Calculated properties

With r2SCAN+rVV10, we obtain for polar orthorhombic (Pca21) Hf0.5Zr0.5O2 with uncompensated vacancies on 1.56% of the O sites ((111) film at +2% biaxial strain, one quasi-random Hf16Zr16O63 cell, uniform polarization reversal through the tetragonal structure) (remark: this method missed its lab check; real films switch at far lower fields) a theoretical intrinsic coercivity from the steepest slope of the polarization-reversal path, forward of 11.2 MV/cm and an E<sub>c</sub>,int from the path's maximum slope, backward direction of 10.5 MV/cm.